Relaxed structures from a DFT study of N on O's site near the interface of SiO2 on the polar faces of GaN

They can include metastable forms and reference structures, such as a clean host or a free molecule. Learned potentials proposed many of the starting structures, and made any amorphous part.

A periodic cell (Ga79H6N76O72Si33, net moment 1 μB), relaxed in r2SCAN:
266
Lattice="11.4786 0 0 -0.4415 11.4701 0 0.483 -0.349 25.1699" pbc="T T T"
N 2.299 8.859 0.438
N 8.456 7.212 0.511
N 4.59 11.124 0.603
N 9.378 4.192 0.7
N 6.246 4.891 0.747
N 3.22 5.743 0.717
N 0.115 6.49 0.716
N 5.408 8.022 0.687
N 1.884 0.471 0.849
N 1.007 3.478 0.849
N 10.706 9.573 0.827
N 7.718 10.365 0.845
N 10.311 1.198 0.907
N 7.194 1.935 0.898
N 4.106 2.732 0.967
Ga 4.069 9.358 1.22
Ga 8.011 5.442 1.27
Ga 1.877 7.072 1.266
Ga 10.25 7.744 1.255
Ga 7.195 8.558 1.326
Ga 1.025 10.099 1.321
Ga 6.754 0.123 1.387
Ga 3.715 0.892 1.351
Ga 8.974 2.441 1.438
Ga 2.759 4.006 1.438
Ga 11.119 4.749 1.362
Ga 4.995 6.213 1.373
Ga 0.56 1.713 1.503
Ga 5.876 3.195 1.526
Ga 9.451 10.899 1.495
N 1.894 7.053 3.249
N 10.247 7.782 3.244
N 4.088 9.324 3.22
N 6.748 0.127 3.347
N 3.675 0.897 3.332
N 11.143 4.729 3.319
N 8.056 5.501 3.258
N 4.983 6.263 3.313
N 7.186 8.543 3.279
N 1.018 10.077 3.282
N 0.579 1.684 3.422
N 8.948 2.443 3.39
N 5.864 3.197 3.439
N 2.763 3.984 3.37
N 9.414 10.852 3.418
Ga 3.212 5.777 3.949
Ga 0.116 6.528 3.904
Ga 8.503 7.267 3.937
Ga 5.41 8.056 3.923
Ga 2.345 8.822 3.931
Ga 10.738 9.546 3.948
Ga 1.909 0.383 3.967
Ga 10.284 1.176 4.027
Ga 7.187 1.906 4.012
Ga 4.08 2.685 4.004
Ga 0.996 3.481 3.999
Ga 9.372 4.246 3.964
Ga 6.312 5.003 3.981
Ga 7.632 10.321 3.972
Ga 4.54 11.085 3.962
N 1.894 0.382 5.922
N 7.172 1.915 5.949
N 0.995 3.463 5.93
N 9.369 4.245 5.915
N 6.302 5.002 5.928
N 3.227 5.764 5.895
N 0.125 6.523 5.876
N 8.503 7.277 5.9
N 5.423 8.051 5.896
N 2.349 8.83 5.894
N 10.746 9.558 5.901
N 7.633 10.324 5.928
N 4.544 11.091 5.926
N 10.284 1.164 5.974
N 4.075 2.694 5.955
Ga 8.937 2.452 6.541
Ga 11.146 4.732 6.532
Ga 1.905 7.039 6.505
Ga 10.269 7.791 6.536
Ga 9.412 10.819 6.549
Ga 6.754 0.128 6.573
Ga 3.651 0.893 6.56
Ga 0.593 1.673 6.568
Ga 5.856 3.216 6.559
Ga 2.749 3.995 6.558
Ga 8.051 5.508 6.591
Ga 4.982 6.272 6.572
Ga 7.186 8.548 6.571
Ga 4.11 9.312 6.575
Ga 1.014 10.081 6.576
N 1.93 7.041 8.433
N 6.765 0.132 8.532
N 3.645 0.896 8.513
N 0.607 1.664 8.526
N 8.92 2.448 8.469
N 5.845 3.222 8.507
N 2.719 4.006 8.5
N 11.141 4.711 8.476
N 4.989 6.267 8.536
N 10.265 7.793 8.488
N 7.198 8.553 8.535
N 9.433 10.806 8.5
N 8.032 5.502 8.553
N 4.127 9.312 8.551
N 1.016 10.088 8.554
Ga 10.268 1.169 9.018
Ga 0.16 6.516 9.001
Ga 7.164 1.941 9.139
Ga 4.05 2.724 9.068
Ga 9.372 4.216 9.131
Ga 2.334 8.79 9.145
Ga 4.547 11.127 9.134
Ga 1.908 0.392 9.231
Ga 0.976 3.456 9.188
Ga 6.265 4.979 9.241
Ga 3.215 5.769 9.18
Ga 8.513 7.277 9.194
Ga 5.462 8.021 9.206
Ga 10.747 9.537 9.208
Ga 7.674 10.334 9.178
N 10.235 1.182 10.896
N 0.228 6.517 10.866
N 3.987 2.755 10.953
N 7.125 1.947 11.089
N 9.357 4.201 11.07
N 3.226 5.762 11.104
N 2.372 8.795 11.095
N 7.742 10.359 11.129
N 4.539 11.144 11.123
N 0.901 3.427 11.212
N 8.513 7.259 11.16
N 5.483 8.042 11.224
N 1.93 0.403 11.287
N 6.216 4.951 11.255
N 10.792 9.482 11.251
Ga 4.128 9.332 11.481
Ga 11.105 4.84 11.606
Ga 6.804 0.15 11.72
Ga 3.749 1.044 11.746
Ga 0.437 1.572 11.707
Ga 8.922 2.413 11.668
Ga 5.721 3.115 11.731
Ga 10.347 7.588 11.666
Ga 9.541 10.906 11.675
Ga 2.719 3.996 11.796
Ga 8.019 5.448 11.769
Ga 1.893 6.995 11.79
Ga 7.269 8.594 11.909
Ga 1.096 10.031 11.921
Ga 4.914 6.262 11.959
O 10.63 6.043 13.056
O 10.975 0.331 13.188
O 4.878 2.051 13.215
H 2.728 3.945 13.321
H 1.682 6.935 13.299
O 8.947 1.991 13.434
O 6.649 -0.126 13.475
O 8.181 5.303 13.56
O 1.466 9.78 13.671
O 4.808 6.388 13.787
N 7.437 8.838 13.774
Si 9.602 5.584 14.244
Si 9.843 0.936 14.252
Si 7.064 10.396 14.451
O 8.52 11.116 14.743
Si 4.954 2.447 14.814
O 6.059 3.655 14.868
O 3.185 8.105 14.899
Si 2.39 9.513 14.948
O 10.133 4.249 14.961
O 3.54 10.674 14.964
Si 3.94 6.69 15.118
O 3.505 2.939 15.333
O 2.818 5.512 15.325
O 9.637 6.83 15.279
O 10.593 1.686 15.472
O 0.978 3.525 15.684
O 5.419 1.231 15.764
O 6.088 10.281 15.752
Si 10.892 3.216 15.937
Si 2.489 4.047 15.934
O 7.374 5.856 16.029
Si 4.713 11.116 15.999
Si 6.779 4.33 16.159
O 1.549 9.574 16.314
Si 8.527 6.958 16.435
O 4.794 6.805 16.533
O 7.902 3.306 16.702
O 8.198 8.531 16.682
O 10.514 9.881 16.858
O 5.622 4.458 17.295
O 10.348 3.36 17.474
O 2.621 4.129 17.52
Si 0.505 9.6 17.518
Si 9.039 9.659 17.5
O 4.199 10.827 17.502
O 8.13 10.987 17.682
Si 5.275 5.951 17.85
O 9.125 6.472 17.861
Si 8.816 3.215 18.047
O 0.531 8.172 18.306
O 0.916 10.8 18.547
O 6.607 6.445 18.682
O 8.569 1.832 18.827
Si 2.754 4.881 18.925
O 4.066 5.839 18.912
Si 4.877 -0.169 19.033
Si 8.017 0.324 18.991
O 9.399 9.212 19.022
O 6.426 0.268 19.133
O 8.353 4.374 19.093
Si 8.141 5.984 19.057
O 1.463 5.811 19.218
O 4.003 1.172 19.3
Si 0.994 7.311 19.602
O 2.921 3.673 19.965
O 4.035 10.053 20.014
Si 1.202 -0.124 20.074
O 1.648 1.419 20.285
Si 3.13 2.114 20.3
O 2.268 8.063 20.252
O 8.156 11.092 20.34
Si 9.441 10.119 20.373
O 8.602 6.639 20.452
O 10.704 11.116 20.506
O 11.234 7.15 20.655
Si 2.877 9.389 20.951
O 1.697 10.489 21.07
Si 9.77 7.376 21.3
O 9.479 8.963 21.487
O 3.954 2.203 21.685
O 5.353 0.043 22.328
O 3.253 8.942 22.475
Si 4.833 1.477 22.81
O 9.662 6.756 22.82
O 5.736 8.961 23.403
O 4.923 4.473 23.504
O 11.063 4.592 23.538
O 1.129 7.646 23.503
O 6.049 2.238 23.579
O 9.78 2.229 23.615
O 8.365 4.416 23.63
O 2.329 5.041 23.559
O 1.122 1.191 23.727
O 6.975 6.563 23.653
O 7.789 -0.245 23.8
O 4.276 6.913 23.799
O 8.321 8.637 23.833
Si 2.292 8.704 23.781
Ga 5.601 10.701 23.776
O 9.914 10.654 23.825
Ga 0.764 5.899 23.925
Si 8.53 7.051 23.94
O 1.634 10.198 23.877
O 3.703 1.025 23.953
Si 9.793 3.769 24.044
Ga 6.606 4.006 23.967
Ga 10.857 0.895 24.102
Si 3.778 5.384 24.089
Si 5.736 7.561 24.085
Si 8.446 10.172 24.243
Si 2.31 0.278 24.258
H 7.647 1.554 25.042
H 1.5 3.074 24.995
H 11.135 9.345 24.98
H 4.671 2.408 25.122

A periodic cell (Ga79H6N76O72Si33, charge +1), relaxed in r2SCAN:
266
Lattice="11.4786 0 0 -0.4415 11.4701 0 0.483 -0.349 25.1699" pbc="T T T"
N 2.3 8.849 0.435
N 8.45 7.2 0.52
N 4.583 11.11 0.627
N 9.368 4.179 0.713
N 3.209 5.729 0.725
N 0.107 6.483 0.72
N 5.401 8.001 0.702
N 1.883 0.464 0.836
N 6.237 4.873 0.754
N 10.701 9.563 0.833
N 10.3 1.185 0.921
N 7.184 1.918 0.913
N 0.994 3.465 0.854
N 7.708 10.345 0.861
N 4.096 2.714 0.973
Ga 4.062 9.34 1.227
Ga 8.001 5.429 1.272
Ga 1.869 7.064 1.263
Ga 10.241 7.734 1.259
Ga 7.186 8.54 1.338
Ga 1.022 10.09 1.309
Ga 6.748 0.107 1.404
Ga 3.703 0.876 1.365
Ga 8.963 2.428 1.448
Ga 2.747 3.99 1.438
Ga 11.11 4.739 1.363
Ga 4.984 6.193 1.378
Ga 0.553 1.697 1.501
Ga 5.865 3.178 1.531
Ga 9.442 10.884 1.504
N 4.072 9.311 3.237
N 3.655 0.88 3.349
N 11.126 4.716 3.328
N 8.039 5.488 3.27
N 4.964 6.248 3.324
N 1.877 7.042 3.255
N 10.23 7.77 3.256
N 7.169 8.529 3.299
N 1.001 10.066 3.285
N 6.732 0.112 3.369
N 0.561 1.667 3.428
N 8.93 2.426 3.406
N 2.742 3.969 3.376
N 9.394 10.835 3.433
N 5.847 3.179 3.452
Ga 3.191 5.763 3.947
Ga 0.099 6.515 3.904
Ga 8.487 7.253 3.945
Ga 5.391 8.04 3.931
Ga 2.325 8.81 3.934
Ga 1.886 0.368 3.977
Ga 10.267 1.158 4.033
Ga 7.17 1.891 4.027
Ga 4.058 2.672 4.005
Ga 0.975 3.462 4.002
Ga 9.355 4.229 3.967
Ga 6.293 4.989 3.979
Ga 10.722 9.534 3.952
Ga 7.615 10.306 3.988
Ga 4.523 11.072 3.972
N 1.86 0.37 5.941
N 0.964 3.44 5.941
N 9.344 4.222 5.925
N 6.273 4.992 5.931
N 3.198 5.749 5.899
N 0.1 6.509 5.885
N 8.48 7.265 5.922
N 5.398 8.039 5.918
N 2.321 8.818 5.907
N 10.718 9.546 5.917
N 10.256 1.137 5.988
N 7.149 1.899 5.977
N 4.044 2.681 5.96
N 7.606 10.31 5.96
N 4.52 11.081 5.95
Ga 5.823 3.208 6.549
Ga 11.12 4.718 6.53
Ga 1.879 7.023 6.506
Ga 10.251 7.779 6.542
Ga 6.726 0.115 6.594
Ga 3.618 0.884 6.561
Ga 0.552 1.654 6.59
Ga 8.924 2.429 6.557
Ga 2.715 3.982 6.556
Ga 8.025 5.486 6.582
Ga 4.95 6.255 6.569
Ga 7.16 8.532 6.581
Ga 4.081 9.302 6.577
Ga 0.984 10.067 6.585
Ga 9.387 10.801 6.569
N 1.902 7.026 8.44
N 3.602 0.89 8.521
N 8.912 2.416 8.495
N 5.798 3.223 8.498
N 2.673 3.995 8.504
N 11.108 4.699 8.477
N 4.947 6.255 8.545
N 10.246 7.785 8.507
N 9.392 10.771 8.546
N 6.73 0.123 8.594
N 0.54 1.64 8.563
N 7.999 5.477 8.55
N 7.167 8.539 8.58
N 4.092 9.308 8.571
N 0.976 10.074 8.573
Ga 0.136 6.496 9.005
Ga 10.219 1.115 9.109
Ga 7.136 1.973 9.117
Ga 4.007 2.72 9.061
Ga 9.347 4.198 9.127
Ga 2.295 8.774 9.141
Ga 4.488 11.123 9.145
Ga 1.861 0.383 9.235
Ga 0.932 3.438 9.189
Ga 6.229 4.972 9.235
Ga 3.175 5.75 9.192
Ga 8.503 7.24 9.16
Ga 5.408 8.006 9.191
Ga 7.643 10.326 9.186
Ga 10.718 9.525 9.251
N 3.929 2.767 10.947
N 0.203 6.49 10.871
N 10.138 1.04 11.009
N 7.083 2.051 11.048
N 9.328 4.18 11.062
N 3.183 5.743 11.129
N 8.509 7.22 11.146
N 2.345 8.768 11.088
N 0.841 3.404 11.212
N 7.343 10.35 11.222
N 4.403 11.166 11.175
N 1.86 0.399 11.274
N 6.178 4.969 11.254
N 5.407 8.008 11.255
N 10.791 9.452 11.31
Ga 4.076 9.329 11.498
Ga 6.595 0.317 11.647
Ga 11.061 4.821 11.614
Ga 3.625 1.083 11.749
Ga 0.381 1.573 11.741
Ga 8.886 2.395 11.694
Ga 5.65 3.158 11.732
Ga 10.347 7.564 11.696
Ga 7.208 8.474 11.702
Ga 2.651 3.985 11.81
Ga 7.991 5.395 11.768
Ga 1.856 6.981 11.805
Ga 1.117 10.022 11.918
Ga 4.865 6.233 11.982
Ga 9.668 10.838 12.025
N 8.02 10.006 12.705
O 10.604 6.062 13.062
O 4.806 2.155 13.224
O 11.176 0.488 13.318
H 2.631 3.912 13.337
H 1.653 6.964 13.318
O 6.912 0.586 13.391
O 9.272 2.298 13.468
O 8.16 5.36 13.563
O 1.54 9.83 13.661
O 4.936 6.462 13.798
Si 7.278 10.946 14.167
Si 10.061 1.205 14.335
Si 9.566 5.67 14.267
O 9.098 -0.023 14.845
Si 4.976 2.487 14.832
O 6.093 3.682 14.918
O 3.255 8.139 14.864
Si 2.447 9.537 14.946
O 3.62 10.678 14.958
O 10.117 4.439 15.125
Si 4.042 6.749 15.122
O 9.549 7.001 15.203
O 2.946 5.557 15.277
O 6.241 10.335 15.265
O 3.536 2.961 15.394
O 10.758 1.888 15.597
O 5.492 1.234 15.714
O 1.022 3.768 15.73
Si 4.888 11.099 15.877
Si 2.574 4.141 15.953
O 7.42 5.882 16.046
Si 10.963 3.434 16.057
Si 6.821 4.357 16.209
O 1.584 9.573 16.298
O 4.865 6.88 16.548
Si 8.537 7.017 16.463
O 8.177 8.585 16.712
O 7.95 3.342 16.759
O 10.53 9.876 16.851
O 5.667 4.525 17.339
O 4.589 10.741 17.422
O 2.725 4.257 17.524
Si 0.528 9.577 17.505
Si 9.055 9.701 17.525
O 10.405 3.52 17.585
O 8.141 11.029 17.71
Si 5.332 6.029 17.879
O 9.181 6.514 17.858
Si 8.867 3.29 18.112
O 0.551 8.136 18.27
O 0.96 10.765 18.531
O 6.673 6.542 18.677
O 8.671 1.886 18.865
Si 5.01 -0.18 18.97
Si 8.095 0.388 19.042
Si 2.848 4.938 18.961
O 4.135 5.934 18.953
O 9.443 9.26 19.04
O 4.046 1.125 19.138
O 8.359 4.443 19.138
Si 8.191 6.055 19.074
O 6.507 0.361 19.226
O 1.536 5.825 19.291
Si 1.034 7.332 19.605
O 3.068 3.671 19.916
O 4.121 10.051 19.946
Si 1.285 -0.099 20.04
O 1.722 1.455 20.167
Si 3.231 2.091 20.186
O 2.293 8.142 20.202
Si 9.522 10.159 20.399
O 8.254 11.152 20.376
O 8.649 6.717 20.459
O 10.802 11.133 20.516
O 11.28 7.181 20.666
Si 2.956 9.431 20.92
O 1.826 10.582 21.048
Si 9.825 7.417 21.327
O 9.556 9.005 21.515
O 4.057 2.124 21.569
O 5.344 -0.015 22.357
O 3.28 8.931 22.443
Si 4.852 1.448 22.782
O 9.686 6.769 22.833
O 5.734 8.944 23.433
O 4.912 4.441 23.521
O 1.151 7.638 23.49
O 6.064 2.213 23.554
O 9.766 2.22 23.63
O 8.363 4.417 23.643
O 11.059 4.583 23.555
O 2.322 5.025 23.566
O 1.104 1.177 23.729
O 6.977 6.55 23.66
O 7.785 -0.254 23.825
O 4.277 6.891 23.803
O 8.318 8.626 23.835
Si 2.316 8.698 23.752
O 9.909 10.64 23.847
Ga 5.601 10.681 23.812
O 3.68 1.07 23.912
Ga 0.762 5.895 23.924
Si 8.532 7.04 23.943
O 1.67 10.197 23.854
Ga 6.603 3.98 23.964
Ga 10.844 0.885 24.113
Si 9.787 3.76 24.055
Si 3.771 5.364 24.095
Si 5.736 7.539 24.098
Si 2.314 0.281 24.238
Si 8.44 10.157 24.257
H 1.487 3.063 25
H 11.121 9.336 24.986
H 7.639 1.531 25.056
H 4.647 2.381 25.126

A periodic cell (Ga79H6N76O72Si33, charge +2, net moment 1 μB), relaxed in r2SCAN:
266
Lattice="11.4786 0 0 -0.4415 11.4701 0 0.483 -0.349 25.1699" pbc="T T T"
N 2.319 8.861 0.419
N 8.492 7.237 0.531
N 4.61 11.14 0.589
N 9.413 4.21 0.706
N 3.266 5.746 0.723
N 0.152 6.485 0.712
N 5.428 8.048 0.675
N 6.305 4.971 0.784
N 10.722 9.577 0.838
N 7.733 10.385 0.844
N 1.891 0.463 0.854
N 10.326 1.201 0.904
N 7.219 1.964 0.872
N 4.137 2.742 0.915
N 1.038 3.476 0.853
Ga 4.083 9.38 1.22
Ga 3.728 0.905 1.337
Ga 8.086 5.473 1.33
Ga 1.906 7.076 1.266
Ga 10.296 7.751 1.268
Ga 7.22 8.585 1.343
Ga 1.041 10.094 1.338
Ga 6.775 0.152 1.383
Ga 9.002 2.454 1.444
Ga 2.788 4.003 1.442
Ga 11.161 4.75 1.38
Ga 5.016 6.261 1.416
Ga 0.574 1.716 1.51
Ga 5.906 3.229 1.481
Ga 9.469 10.906 1.505
N 1.931 7.063 3.241
N 10.284 7.791 3.25
N 4.119 9.339 3.211
N 6.778 0.147 3.338
N 3.704 0.913 3.314
N 11.181 4.737 3.33
N 8.101 5.516 3.285
N 5.017 6.284 3.332
N 7.218 8.558 3.286
N 1.05 10.084 3.289
N 0.608 1.693 3.425
N 8.982 2.456 3.391
N 5.9 3.218 3.401
N 2.8 3.992 3.366
N 9.443 10.863 3.423
Ga 0.154 6.538 3.909
Ga 5.443 8.079 3.936
Ga 2.379 8.831 3.931
Ga 1.941 0.396 3.966
Ga 10.315 1.186 4.036
Ga 7.218 1.927 4.007
Ga 4.124 2.697 3.991
Ga 1.033 3.485 4.005
Ga 9.413 4.25 3.983
Ga 6.348 5.013 3.986
Ga 3.243 5.787 3.95
Ga 8.541 7.286 3.953
Ga 10.768 9.559 3.955
Ga 7.662 10.341 3.978
Ga 4.571 11.103 3.953
N 1.931 0.396 5.921
N 7.214 1.929 5.946
N 4.123 2.705 5.94
N 1.036 3.473 5.937
N 9.408 4.248 5.928
N 6.343 5.011 5.928
N 3.266 5.778 5.889
N 0.165 6.535 5.875
N 8.54 7.288 5.91
N 5.462 8.067 5.9
N 2.387 8.839 5.889
N 10.779 9.572 5.906
N 7.671 10.338 5.933
N 4.583 11.103 5.917
N 10.322 1.175 5.982
Ga 3.692 0.908 6.545
Ga 2.799 4.007 6.541
Ga 11.183 4.748 6.528
Ga 1.943 7.049 6.503
Ga 10.31 7.802 6.534
Ga 6.791 0.143 6.569
Ga 0.629 1.683 6.574
Ga 8.978 2.457 6.559
Ga 5.899 3.226 6.56
Ga 8.092 5.515 6.596
Ga 5.022 6.283 6.563
Ga 7.225 8.561 6.571
Ga 4.146 9.326 6.569
Ga 1.052 10.09 6.566
Ga 9.449 10.834 6.558
N 1.971 7.051 8.43
N 6.809 0.142 8.532
N 3.694 0.91 8.498
N 0.649 1.68 8.549
N 8.971 2.445 8.497
N 5.895 3.229 8.509
N 2.782 4.024 8.479
N 11.174 4.732 8.47
N 5.036 6.276 8.526
N 10.307 7.803 8.484
N 7.241 8.56 8.541
N 4.165 9.323 8.544
N 1.056 10.094 8.543
N 9.472 10.823 8.516
N 8.078 5.502 8.564
Ga 0.202 6.532 9.001
Ga 10.312 1.171 9.06
Ga 7.207 1.948 9.147
Ga 4.098 2.735 9.061
Ga 1.037 3.505 9.133
Ga 9.419 4.216 9.146
Ga 2.373 8.799 9.136
Ga 4.589 11.137 9.121
Ga 1.967 0.389 9.193
Ga 6.304 4.988 9.238
Ga 3.264 5.786 9.168
Ga 8.563 7.279 9.174
Ga 5.494 8.03 9.182
Ga 10.786 9.546 9.203
Ga 7.712 10.343 9.168
N 4.037 2.764 10.946
N 0.27 6.53 10.869
N 10.322 1.175 10.977
N 7.176 1.942 11.105
N 0.982 3.507 11.149
N 9.407 4.187 11.098
N 3.281 5.789 11.09
N 2.408 8.809 11.087
N 7.77 10.36 11.141
N 4.578 11.155 11.105
N 8.563 7.259 11.158
N 5.514 8.049 11.214
N 10.825 9.481 11.213
N 1.986 0.41 11.283
N 6.254 4.957 11.256
Ga 0.581 1.681 11.485
Ga 4.158 9.348 11.469
Ga 11.149 4.865 11.612
Ga 6.83 0.151 11.709
Ga 3.8 1.055 11.748
Ga 8.974 2.4 11.719
Ga 5.767 3.119 11.726
Ga 10.403 7.605 11.663
Ga 9.576 10.875 11.736
Ga 2.79 4.032 11.778
Ga 8.057 5.439 11.759
Ga 1.941 7.009 11.789
Ga 7.299 8.577 11.774
Ga 1.108 10.032 11.9
Ga 4.951 6.269 11.97
O 10.654 6.052 13.07
O 4.909 2.007 13.21
H 2.785 3.959 13.3
H 1.74 6.908 13.296
O 10.677 -0.072 13.38
O 6.12 11.135 13.438
O 8.856 1.871 13.45
O 8.175 5.383 13.554
O 1.403 9.688 13.638
N 7.323 8.987 13.72
O 4.825 6.456 13.795
Si 9.608 5.587 14.244
Si 9.729 0.839 14.332
Si 6.918 10.475 14.653
Si 4.921 2.427 14.809
O 6.033 3.625 14.874
O 10.086 4.215 14.927
Si 2.289 9.473 14.946
O 3.164 8.111 14.957
O 3.374 10.701 14.988
Si 3.935 6.696 15.133
O 8.265 11.233 15.058
O 3.468 2.914 15.308
O 2.831 5.495 15.301
O 9.621 6.817 15.303
O 10.598 1.658 15.423
O 5.368 1.188 15.749
O 0.948 3.54 15.655
O 5.867 10.203 15.825
Si 10.868 3.188 15.905
Si 2.465 4.04 15.914
O 7.378 5.789 16.048
Si 4.522 11.114 16.046
Si 6.755 4.275 16.18
O 1.399 9.525 16.276
O 4.794 6.779 16.547
Si 8.507 6.903 16.465
O 8.106 8.48 16.629
O 7.86 3.227 16.705
O 10.377 9.873 16.88
O 5.595 4.419 17.307
O 10.317 3.314 17.441
O 2.597 4.12 17.502
Si 0.383 9.583 17.5
Si 8.905 9.612 17.51
O 4.02 10.854 17.545
O 7.953 10.902 17.713
Si 5.254 5.914 17.867
O 9.103 6.473 17.902
Si 8.796 3.153 18.038
O 0.424 8.169 18.304
O 0.826 10.78 18.515
O 6.588 6.393 18.706
O 8.552 1.769 18.823
Si 2.697 4.889 18.902
O 4.037 5.807 18.922
Si 7.906 0.3 19.007
O 9.242 9.137 19.025
Si 4.762 -0.115 19.055
O 6.308 0.335 19.125
O 8.342 4.325 19.074
Si 8.121 5.933 19.083
O 1.423 5.843 19.169
O 3.877 1.221 19.293
Si 0.938 7.325 19.585
Si 1.066 -0.145 20.032
O 2.785 3.69 19.969
O 3.955 10.128 20.071
O 1.455 1.421 20.19
Si 2.923 2.12 20.245
O 2.204 8.097 20.239
Si 9.306 10.067 20.362
O 8.017 11.039 20.354
O 8.583 6.55 20.5
O 10.574 11.06 20.453
O 11.202 7.149 20.659
Si 2.78 9.426 20.952
O 1.588 10.522 21.059
Si 9.742 7.351 21.303
O 9.383 8.923 21.488
O 3.653 2.108 21.693
O 5.47 0.118 22.286
O 3.199 9.006 22.482
Si 4.642 1.415 22.707
O 9.704 6.782 22.853
O 5.861 2.312 23.366
O 5.691 8.963 23.37
O 11.142 4.541 23.528
O 1.165 7.585 23.479
O 9.762 2.227 23.645
O 5.002 4.361 23.575
O 8.478 4.481 23.588
O 2.392 4.964 23.571
O 1.116 1.192 23.733
O 7.005 6.531 23.682
O 4.367 6.817 23.738
O 7.778 -0.24 23.799
O 8.251 8.634 23.848
Si 2.252 8.705 23.784
O 9.903 10.644 23.81
Ga 5.595 10.704 23.783
O 3.693 0.854 23.922
Ga 0.825 5.852 23.926
O 1.508 10.156 23.902
Ga 6.746 4.497 24.021
Si 8.591 7.075 23.974
Ga 10.848 0.886 24.101
Si 9.857 3.767 24.057
Si 3.823 5.329 24.114
Si 5.749 7.583 24.088
Si 8.44 10.178 24.245
Si 2.25 0.225 24.273
H 7.727 1.58 25.017
H 1.522 3.074 24.999
H 11.156 9.354 24.992
H 4.689 2.431 25.071
